Simulation summary

vdW-DF-cx predicts that the (10-10) surface plane of rhenium trioxide (space group #191) (15.4 Å film) has a work function of 6.52 eV. Experimentally, ReO3 (Pm-3m) has a work function of 6.75 eV (polycrystalline thin film). r2SCAN meta-GGA gives a carbon atom occupying a nitrogen lattice site (site 2 of 4) in ordered Y3Sc0.5Ga0.5N4 (space group #166) (1 in 24) a net spin moment of the cell of 1 μB.